SF4 adsorbed on bare monoclinic HfO2(-111), coverage 0.76 per nm², intact by HSE06-D3//r2SCAN+rVV10 (remark: not checked against measurements; at best metastable, as a reacted form is lower in r2SCAN+rVV10) → binding energy to the surface (negative if bound) -0.80 eV
the reaction Ni(Me-amd)2* → Ni(CH3NC(CH3)NCH2)(Me-amd)* + H* on Ni(111), Me-amd: N,N'-dimethylacetamidinate by harmonic transition-state theory on RPBE//rev-vdW-DF2 (remark: the reactant is unbound in this method, so this means little) → lg(k_fwd/s⁻¹) at 200 °C 6.5, lg(k_fwd/s⁻¹) at 300 °C 7.7, lg(k_fwd/s⁻¹) at 400 °C 8.5
reactant complex of the gas-phase abstraction Mo((CH3)3CN)2(N(CH3)2)2 + OH → Mo(CH3C(CH2)(CH3)N)((CH3)3CN)(N(CH3)2)2 + H2O, spin multiplicity 2 by ωB97M-V//ωB97X-D3(BJ) (remark: not checked against measurements) → enthalpy relative to the separated reactants at 298 K -155.5 kJ mol⁻¹
saddle point for the gas-phase PtF6 + CH3SH → Pt(CH3S)F5 + HF protonolysis reaction, elementary step 2/2, S = 1 spin surface by ωB97X-D3(BJ) → Pt–F distance (bond broken in the reaction) 2.45 Å, Mayer bond order of the Pt–F bond broken in the reaction 0.20, H–S distance (bond broken in the reaction) 3.44 Å, Mayer bond order of the H–S bond broken in the reaction 0.00, Pt–S separation for the bond created by the reaction 2.62 Å, Mayer bond order (MBO) of the Pt–S bond created during the reaction 0.36
a-Si3N4 with F and NH after structural rearrangement, one impact of a neutral 25 eV He atom, normal incidence, aimed 0.1 Å from the highest Si atom, on a line passing 0.69 Å from an F 0.6 Å above the top and 0.10 Å from an Si 0.8 Å below the top, slab at 0 K, depths below the host's highest atom, negative above it by r2SCAN molecular dynamics (remark: one trajectory, not a mean; a learned potential made the glass) → nearest-neighbor distance of the projectile at t = 11 fs 1.63 Å, nearest-neighbor distance of the projectile at t = 13.3 fs 1.40 Å, nearest-neighbor distance of the projectile at t = 23.9 fs 1.34 Å, nearest-neighbor distance of the projectile at t = 36.4 fs 2.77 Å, nearest-neighbor distance of the projectile at t = 44.9 fs 2.61 Å, nearest-neighbor distance of the projectile at t = 56.1 fs 3.18 Å
amorphous InGaZnO4 quenched at 3 K/ps, Ga atom (bonded to 5 O; 2.58 Å from the defect) at an O vacancy (charge 0; the missing O was bonded to 1 In, 1 Ga and 1 Zn; nearest metals Zn at 1.5 Å, In at 1.6 Å, Ga at 2.6 Å, Ga at 3.3 Å and In at 3.7 Å) by LAK on r2SCAN geometries (remark: such values missed their lab check; a learned potential made the glass) → gallium-71 quadrupolar coupling C_Q 24.6 MHz
monoclinic ZrO2(-111) ALD starting surface with 4.5 bridging hydroxyls (OH) per nm², reaction O-Zr(C5H5)(NMe2)2* + O3 → O-Zr(C5H5)(NMe2)(NMeCH2-OOOH)* (oxidant's insertion; following O-H* + ZrCp(NMe2)3 → O-Zr(C5H5)(NMe2)2* + HNMe2; the grafted Zr is bonded to two O of the surface), surface cell area 1.33 nm² by HSE06-D3(BJ)//r2SCAN+rVV10 (remark: not checked against measurements; an electron probably moves on adsorption; the surface has already gained unpaired spins) → pre-reaction adsorption energy, negative when bound -1.02 eV
N2H4 on Ir(111) + 2.5 Me-amd/nm² precoverage, 1.61 nm² cell, Me-amd: N,N'-dimethylacetamidinate by rev-vdW-DF2 (remark: this method missed its lab check on clean surfaces; the clean surface's cell may differ in width) → adsorption energy penalty vs. the clean surface (positive = weaker binding) 0.45 eV
(CH3)2NNH2* → CH3N(CH2)NH2* + H* on Ru(0001) precovered with 9.8 NH/nm², 1.02 nm² surface supercell by optB88-vdW//rev-vdW-DF2 (remark: the same calculation in rev-vdW-DF2 missed its lab check on clean surfaces' barriers; the layer rearranges into a higher form than its reference, and a lower one may exist) → Ea from the adsorbed reactant 1.16 eV, Ea,app (from the gas-phase reactant) 0.41 eV
a-SiO2 on monolayer MoS2, added F atom (bonded to 1 H at 1.02 Å; 0.9 Å into the amorphous SiO2 from the interface) at an S vacancy with added 2 F (charge 0; 0.8 Å into the monolayer MoS2 from the interface) in a stack by PBEsol ΔSCF on HSE06+D3(BJ) geometries (remark: atoms' shifts narrowly missed their lab check; one small model of the interface) → F 1s BE with respect to the VBM of monolayer MoS2 (calibrated to one measured peak) 682.32 eV
H diffusion along the bcc W Σ3[1-10](112) STGB by r²SCAN (remark: this method missed its lab check) → relative stability of substitutional H (energy above the lowest-energy H state there) 2.47 eV, excess energy of H on an interstitial site over the most favorable H configuration there 0.00 eV
MoO2(acac)2 adsorbed on Mo(110) precovered with 9.1 O per nm², 1.75 nm² cell, acac: acetylacetonate by rev-vdW-DF2 → Bader charge on the adsorbate (net) -1.97 e, change in work function due to adsorption -0.90 eV, largest harmonic frequency of the adsorbed species 3122 cm⁻¹